Task: estimate the r²SCAN+rVV10 result for MoCl5 adsorbed on a full inhibitor layer of benzotriazole (bound by benzotriazole → C6H5N3*; 2.0 per nm²) on bare Mo(110) (1.54 nm² cell) (remark: the inhibitors move aside, over an unknown barrier).
Answer: shortest chlorine–molybdenum distance, from the molecule to the surface 2.52 Å, shortest Mo–N distance between the molecule and an inhibitor (Mo in the molecule, N in the inhibitor) 2.18 Å, vertical position of the precursor's Mo atom relative to the topmost non-hydrogen atom of the unperturbed layer, positive above 1.4 Å and Bader charge of the adsorbate -1.24 e